Simulation summary

HZO (Pc), hafnium-site scandium next to oxygen-site nitrogen, C1-symmetry defect of charge +2 at a 3-fold coordinated oxygen site, polar orthorhombic structure with alternating (001) layers of hafnium and zirconium; DFT (r2SCAN); mean distance from N to 2 O neighbours (for the defect's N): 1.464 Å; net spin moment: 0 μB
amorphous-phase Si4O5N2, reaction Si-N + H2 → Si-H + H-N of one molecule with one Si-N bond, one representative bond, length 1.74 Å, reacting Si center with 2 O and 2 N neighbors, departing N with 3 Si at 115° and 126° relative to the bond; PBE0-D3(BJ) on r²SCAN+rVV10 geometries (remark: a learned potential made the glass); calculated gap of the cell at Γ (before the molecule comes): 5.80 eV; calculated gap of the cell at Γ (with the molecule beside it, before it reacts): 5.84 eV; calculated gap of the cell at Γ (in the product): 5.93 eV